{"compound": "YAg8Al4", "space_group": "C2/m, no. 12", "system": "Tl at the Al position, 1 in 8", "method": "PBEsol", "average DOS within approximately ±0.4 eV of the Fermi level [states/eV per atom]": 0.341}
{"compound": "YCu4P2", "space_group": "P42/mnm, no. 136", "system": "neutral Y vacancy, 28-atom cell, from the pure elements", "method": "PBEsol", "ΔEf [eV]": 3.91}
{"compound": "LiCaAs", "system": "film with its surfaces parallel to the (001) planes, about 8 Å thick", "method": "PBEsol", "ionization potential (IP) [eV]": 2.70}
{"compound": "Na2MgSnSe4", "space_group": "I-4, no. 82", "system": "Li at the Na position (site 1 of 2), 1 in 8", "method": "DD-PBE0", "calculated widest band gap in the vicinity of the Fermi level [eV]": 3.175, "calculated highest occupied to lowest unoccupied eigenvalue gap [eV]": 3.175}
{"compound": "Ga3Al2P4Sb", "space_group": "C2, no. 5", "method": "B1WC", "calculated VBM–CBM gap [eV]": 1.54}
{"compound": "CdZn3S3Se", "space_group": "Pmm2, no. 25", "system": "neutral Zn vacancy (site 3 of 3), 32-atom cell", "method": "r2SCAN", "average outward displacement of the defect's nearest neighbors [Å]": 0.013, "largest displacement of a host atom [Å]": 0.071}
{"compound": "RuCoNi2", "space_group": "P-6m2, no. 187", "system": "(11-20) slab, 6.4 Å film", "method": "r2SCAN", "average DOS within approximately ±0.2 eV of the Fermi level [states/eV per atom]": 1.118, "DOS spin polarization near EF [%]": -39.41, "largest local magnetic moment (spin contribution) [μB]": 2.177}
{"compound": "Zr8C3N2", "space_group": "C2/m, no. 12", "method": "HISS", "average DOS within approximately ±0.4 eV of the Fermi level [states/eV per atom]": 0.322}
{"compound": "MgFe4Sn6", "space_group": "I-42m", "system": "(001) surface, 9.5 Å film", "method": "r2SCAN", "remark": "doubtful", "DOS spin polarization near EF [%]": -41.74}
{"compound": "NbRu4CuAl4", "space_group": "Amm2, no. 38", "system": "neutral Al vacancy (next to 2 Cu and 6 Ru), 40-atom cell, from the pure elements", "method": "r2SCAN", "ΔEf [eV]": 3.31}
{"compound": "Mn3Al4", "space_group": "I4/mmm", "method": "SOGGA", "average DOS within approximately ±0.4 eV of the Fermi level [states/eV per atom]": 0.676, "DOS spin polarization near EF [%]": -35.19, "largest local magnetic moment (spin contribution) [μB]": 0.955}
{"compound": "V3Cr3Ge2", "space_group": "R32", "system": "(10-10) surface, 3.8 Å film", "method": "HSE06", "average DOS within approximately ±0.2 eV of the Fermi level [states/eV per atom]": 0.522}
{"compound": "Sr2CaMg3", "space_group": "P4/mmm, no. 123", "method": "HSEsol", "average DOS within approximately ±0.2 eV of the Fermi level [states/eV per atom]": 0.752}
{"compound": "tetragonal perovskite SrNbO3", "space_group": "I4/mcm, no. 140", "system": "neutral O self-interstitial, 30-atom cell, from the pure elements", "method": "r2SCAN", "ΔEf [eV]": -2.74}
{"compound": "Zr2Cu2Ga3", "space_group": "P21/m, no. 11", "system": "neutral Zr self-interstitial, 28-atom cell, from the pure elements", "method": "HSE06", "remark": "doubtful: it includes the strain energy of another functional's geometry", "ΔEf [eV]": 3.34}
{"compound": "iron disilicide", "space_group": "Fm-3m, no. 225", "system": "(110) slab, 5.7 Å film", "method": "PBEsol", "specific surface energy [J/m2]": 1.77}